First-principles data

## alpha-quartz SiO2 (P3_221), phosphorus dopant on a silicon site next to a carbon dopant on an oxygen site, total magnetic moment 2 μB for q = +1 and 1 μB for q = 0
r2SCAN + one-dimensional multiphonon theory with HSE06 coupling results
remark: from an extrapolated curve; other routes probably dominate; such values missed their lab check badly, and real capture can be far faster
direct multiphonon electron capture cross-section at 300 K, charge state +1: 3.1e-24 cm²

## Al3Ir (P6_3/mmc), freestanding [10-10]-oriented nanowire, 0.92 nm in diameter,, 32 atoms per unit cell, composition Al24Ir8
RPBE on rescaled r2SCAN geometries results
remark: not checked against measurements; partly reconstructed from the ideal cut
energy per atom relative to the bulk crystal at 0 K: 0.617 eV atom⁻¹
effective surface energy γ_eff at 0 K (excess energy per nominal area): 1.45 J m⁻²

## Ni (Fm-3m), sulfur interstitial, ferromagnetic, H2S and H2 partial pressures of 1 bar each, assuming no compound formation
RPBE results
remark: not checked against measurements
log₁₀ c_eq (dissolved S atoms per host atom, T = 100 °C): -32.2
log₁₀ c_eq (dissolved S atoms per host atom, T = 400 °C): -19.1
log₁₀ c_eq (dissolved S atoms per host atom, T = 800 °C): -13.0

## N substituting for O near the a-Al2O3/a-InGa3Zn2O8 interface, interface 1, depth 1.8 Å into a-Al2O3, CN(Al) = 2, CN(Ga) = 1
TASK results
remark: one site in one model; the glass itself may hold the carrier; includes a wider rearrangement of the stack; the same calculation in HSE06 missed its lab check
trap energy E_T − E_V for the +2/+1 transition, with respect to the a-InGa3Zn2O8 valence band: 0.58 eV

## unmodified cobalt (0001), ordered monolayer of the thiol C11H25NS (R-SH → RS* + ½ H2, R = 11-aminoundecyl)
rev-vdW-DF2 results
remark: this kind of calculation missed its lab check
grafting density giving the lowest per-molecule energy (of 3.81, 4.76 and 5.44): 3.81 molecules/nm²

## surface reaction HCHO_ads → HCO_ads + H_ads on Ru(0001) with 11.8 × 10¹⁴ cm⁻² of preadsorbed O, 1.02 nm² surface supercell
RPBE//rev-vdW-DF2 results
remark: the barrier may be too high, as the path starts above the reactants' lowest state
E_a,rev (from separately adsorbed products): 0.65 eV
change in apparent activation energy relative to the clean surface, both measured from the gas phase: 1.54 eV

## amorphous In-Ga-Zn-O (In:Ga:Zn = 3:1:2), O atom (bonded to 2 In and 2 Zn; 2.78 Å from the defect) at an O vacancy with one H 4.0 Å away (charge -1; as H on metal; the missing O was bonded to 2 In and 2 Zn; the metals nearest to the vacant site are In at 1.3 Å, In at 1.7 Å, In at 2.8 Å, Zn at 3.8 Å and Ga at 3.8 Å)
LAK on r2SCAN geometries results
remark: such values missed their lab check; a learned potential made the glass; metals trap two of the electrons, and in HSE06 such forms are almost never as stable as charge +1
C_Q(¹⁷O): 0.74 MHz

## monoclinic Ga2O3, oxygen self-interstitial next to a tin dopant on a gallium site, net charge 0, electron spin 1/2, host Ga site with 6 bonds to O averaging 2.00 Å, symmetry close to C1
HSE06 results
remark: this charge is never the stable one
total spin population on the Ga atoms: -0.02 electrons
total spin population on the O atoms: 1.03 electrons
total spin population on the Sn atoms: -0.01 electrons

## MoP (P-6m2), substrate-free layer, 3.02 nm thick, parallel to the (0001) plane, 19-atomic-layer slab, Mo termination on both surfaces, ordered F overlayer adsorbed on the upper one at a coverage of 5.5 atoms/nm², 300 K, current ∥ [11-20]
PBEsol on rescaled r2SCAN geometries results
remark: not checked against measurements
G_ball/W: 22.3 G₀/nm
specific ballistic conductance G_b/A: 0.575 ×10¹⁵ S/m²
ballistic conductance per area normalized to the bulk value: 0.915
conductivity ratio σ/σ_bulk assuming equal, constant relaxation times: 0.583
ballistic conductance relative to the clean film along the same crystal direction: 0.926

## reaction Ni(CH2CHCH2)(Cp)* → Ni(cyclo[CCHCHCHCH])(CH2CHCH2)* + H* on Al/Ni-terminated NiAl(110) precovered with 0.6 Ni(Cp) per nm², 1.64 nm² surface supercell
RPBE//rev-vdW-DF2 results
remark: an adsorbate's ring lies on the surface, and has nearly left its metal; DFT didn't follow the whole path
E_a,rev (from separately adsorbed products): 1.16 eV

## cubic zinc-blende GaN with 4.17% of the cations substituted by Be and 4.17% by Sn, stress-free, Ga44Be2Sn2N48 SQS supercell, one configuration
r2SCAN+rVV10 results
volume per cation site: 22.61 Å3

## NiSi (Pnma), lanthanum diffusion via vacancies, at a Si lattice site with a paired Si vacancy, cell axes ordered b < a < c
PBEsol on r2SCAN geometries results
remark: the same calculation in r2SCAN missed its lab check; may not be converged with the cell's size; an upper bound
Q at fixed vacancy concentration: -0.42 eV

## a-GaZnO (Ga:Zn = 2:1), O atom (bonded to 1 Ga and 2 Zn; 3.83 Å from the defect) at an O vacancy with one H 3.4 Å away (charge +1; as H on metal; the missing O was bonded to 2 Ga and 1 Zn; the metals nearest to the vacant site are Ga at 1.7 Å, Ga at 2.0 Å, Zn at 2.1 Å, Ga at 3.3 Å and Zn at 3.4 Å)
r2SCAN results
remark: such values missed their lab check; a learned potential made the glass
C_Q(¹⁷O): 5.59 MHz
asymmetry η_Q of the quadrupole coupling tensor: 0.18

## baddeleyite (ZrO2), arsenic dopant on an oxygen site, O site with 3 Zr ligands, mean bond length 2.09 Å, net spin moment 0 μB when the charge is +3 and 1 μB when it is +2, metastable geometry at charge +3
r2SCAN results
remark: it has rearranged away from the named sites; one charge is never the lowest (negative U)
mass-weighted lattice relaxation ΔQ between the +3 and +2 charge states: 4.89 amu^½ Å
largest single-atom relaxation between charge states +3 and +2: 0.56 Å

## Co(tmeda)Cl2 adsorbed on Si-terminated CoSi2(111) precovered with 5.4 CH3 per nm², 1.49 nm² cell, tmeda: tetramethylethylenediamine
r2SCAN+rVV10//rev-vdW-DF2 results
remark: the same calculation in rev-vdW-DF2 missed its lab check on clean surfaces; the surface itself rearranges
E_ads (negative if bound): -1.75 eV

## a-InZnO (In:Zn = 5:1), O atom (bonded to 3 In and 1 Zn; 3.85 Å from the defect) at interstitial H (charge -1; as H on metal; nearest metals In at 1.8 Å, In at 2.2 Å, In at 2.8 Å, In at 3.0 Å and In at 3.3 Å)
HSE06 on r2SCAN geometries results
remark: such values missed their lab check; a learned potential made the glass; the structure isn't a minimum in HSE06; usually not the lowest form at this charge
C_Q(¹⁷O): 1.75 MHz

## amorphous In-Ga-Zn-O (In:Ga:Zn = 1:3:2), Ga atom (bonded to 5 O; 3.57 Å from the defect) at an O vacancy (charge +2; the missing O was bonded to 3 Ga and 1 Zn; nearest metals Ga at 2.1 Å, Ga at 2.3 Å, Ga at 2.3 Å, Zn at 2.4 Å and Ga at 3.0 Å)
HSE06 on r2SCAN geometries results
remark: such values missed their lab check; a learned potential made the glass
nuclear quadrupole coupling constant C_Q of ⁷¹Ga: -5.5 MHz

## CoAl (Pm-3m), pure shear stress on the (123) plane in the [-1-11] direction
r2SCAN results
energy increase ΔE relative to the unsheared crystal at 21% shear strain: 124.9 meV atom⁻¹
energy increase ΔE relative to the unsheared crystal at 24.5% shear strain: 158.6 meV atom⁻¹
energy increase ΔE relative to the unsheared crystal at 28% shear strain: 192.6 meV atom⁻¹
energy increase ΔE relative to the unsheared crystal at 31.5% shear strain: 226.9 meV atom⁻¹
energy increase ΔE relative to the unsheared crystal at 35% shear strain: 260.8 meV atom⁻¹

## Ge at the Σ5 (001) twist grain boundary in fcc Ir, one solute atom per 0.74 nm²
RPBE results
remark: the same calculation in r2SCAN missed its lab check
solute binding energy at the most stable site relative to a substitutional site in bulk Ir, negative if bound: -0.79 eV

## elementary step C2H2* → CHC* + H* over Al/Ir-terminated IrAl(110) with 15.6 Al adatoms per nm², 1.02 nm² surface supercell
harmonic transition-state theory on optB88-vdW//rev-vdW-DF2 results
remark: the same calculation in rev-vdW-DF2 missed its lab check on clean surfaces' barriers
log10 of the rate constant of the forward reaction in s⁻¹ at 200 °C: -4.3
log10 of the rate constant of the forward reaction in s⁻¹ at 300 °C: -1.2
log10 of the rate constant of the forward reaction in s⁻¹ at 400 °C: 0.9
log10 k_b (s⁻¹ per site, unit coverages) at 300 °C: 5.3
log10 of the fraction of gas-phase collisions with the surface that lead to reaction at 300 °C: -0.2

## T-phase (P42/nmc) HfO2 (101) film with 5 layers of metal ions and vacuum on both sides, hkl for a 3.6 × 3.6 × 5.2 Å cell, 4 O_ads (peroxo) per 45 Å² cell per side
r2SCAN+rVV10 results
remark: not checked against measurements; only metastable; rough
triplet–singlet energy difference (positive when the singlet is lower): 3.2 eV

## fluorinated wurtzite ZnO(10-10), with 11.9 F per nm², Zr atom (in Cl3Zr; bonded to 3 Cl, and to 2 F and O of the surface) of reacted ZrCl4 (split into Cl3F2Zr (with F2 from the slab, on O and Zn) and Cl (on Zn)), coverage 0.75 per nm²
r2SCAN ΔSCF on r2SCAN+rVV10 geometries results
remark: its lab check passed, but had no case like this; the surface is metastable, as it has a lower form; its calibration, in a metal, may not carry over; other products may be lower; less sure, as electrons probably drifted into a level that the hole pulls down; less sure for a transition metal in a compound
binding energy E_b of the zirconium 3d5/2 level with respect to the vacuum level of the surface without adsorbates (calibrated to one measured line): 189.48 eV

## ordered Hf0.5Zr0.5O2 (Pc), oxygen vacancy next to a tantalum dopant on a hafnium site, polar orthorhombic phase, Hf and Zr in alternate (001) planes, charge -2, spin 1/2, on the O site with 1 Hf and 2 Zr at a mean 2.11 Å, about C1 symmetry, nucleus: O with 2 Zr at 2.03 to 2.16 Å and 1 Hf at 2.09 Å, 3.61 Å from the atom with the most spin
HSE06 results
¹⁷O A_iso: -6.26 MHz
anisotropic ¹⁷O hyperfine coupling constant b (A∥ = a + 2b): -2.32 MHz
spin-up minus spin-down electron count in the atom's Voronoi cell: 0.026 electrons
net s-electron spin within the atom's projector augmented-wave sphere: 0.001 electrons
net p-electron spin within the atom's projector augmented-wave sphere: 0.008 electrons

## H interstitial in amorphous Sn-Zn-O (Sn:Zn = 1:1)
HSE06 results
remark: a learned potential made the glass; the activation energy is too high, to judge by measurements on In-Ga-Zn oxides
σ_Em,LR over samples, from the deepest site, q = +1: 0.12 eV

## Pt(111) with a quarter layer of O in fcc hollows (2×2), reaction RuCp2 → C10H9Ru* + H* (dissociative adsorption), surface cell area 1.07 nm²
RPBE//r2SCAN+rVV10 results
remark: r2SCAN+rVV10 missed its lab check on barriers; a higher saddle may lie on the way; its electronic state is in doubt; the saddle covers only a later part of the step; the saddle covers only part of the step
reverse reaction barrier: -0.03 eV

## Zn monomer on Fe(100)
RPBE results
remark: the same calculation in r2SCAN+rVV10 missed its lab check on metal adatoms
E_ads (vs. isolated atom, negative = bound): -0.876 eV

## GaEt3 adsorbed on bare In0.5Ga0.5As(110), adsorbed as the whole molecule, 0.69 per square nanometre
r2SCAN+rVV10 results
remark: the alloy is an ordered stand-in
min. d(Ga–As), adsorbate Ga to surface As: 2.60 Å
largest Ga-C bond length change, adsorbed minus free molecule: 0.077 Å

## α-Al2O3, zinc dopant on an aluminum site next to a zinc dopant on an aluminum site, charge 0, spin 1, about Ci symmetry, nucleus: O with 2 Al at 1.85 to 1.94 Å and 2 Zn at 1.98 to 2.16 Å, with the most spin, mean of 2 alike
r2SCAN on HSE06 geometries results
remark: HSE06, which gave the structure, may spread the hole too far
nuclear quadrupole coupling constant of ¹⁷O: -7.34 MHz
spin-up minus spin-down electron count in the atom's Voronoi cell: 0.426 electrons

## hexagonal La2O3, cobalt dopant on a lanthanum site, charge -2, spin 1, about C1 symmetry, nucleus: La with 7 O at 2.36 to 2.80 Å, 4.02 Å from the atom with the most spin, mean of 2 alike
r2SCAN on HSE06 geometries results
remark: hardly checked against measurements for such a metal; the isotropic part lacks core polarization
A_iso(¹³⁹La): 5.16 MHz
anisotropic ¹³⁹La hyperfine coupling constant b (A∥ = a + 2b): 0.60 MHz

## Mo3Si (Pm-3n), V_Mo–P complex
PBEsol on rescaled r2SCAN geometries results
remark: not checked against measurements
log₁₀ c_v for 50% P trapping at 100 °C (c_v in vacancies per host atom): -88.3
log₁₀ c_v for 50% P trapping at 400 °C (c_v in vacancies per host atom): -49.1
log₁₀ c_v for 50% P trapping at 800 °C (c_v in vacancies per host atom): -31.0

## an α-In2Se3-type monolayer of In2S2Se (S-In-S-In-Se from the bottom), the polar form is the one with its fourfold metal below, uniform polarization reversal at fixed lattice
r2SCAN results
remark: not checked against measurements
forward switching barrier from the polar form: 62.13 meV per 5-atom cell
E_b (reversed → polar): 63.14 meV per 5-atom cell

## wurtzite GaN (P6_3mc), lithium dopant on a gallium site next to an indium dopant on a gallium site, charge -1, spin 1/2, about Cs symmetry, nucleus: In with 4 N at 2.08 to 2.13 Å, part of the defect, 5.05 Å from the atom with the most spin
HSE06 results
remark: the isotropic part lacks core polarization
principal ¹¹⁵In hyperfine coupling constant of smallest magnitude: -3.78 MHz
indium-115 hyperfine tensor eigenvalue with the second-largest absolute value: -12.8 MHz
largest-magnitude principal value of the ¹¹⁵In hyperfine tensor: -13.0 MHz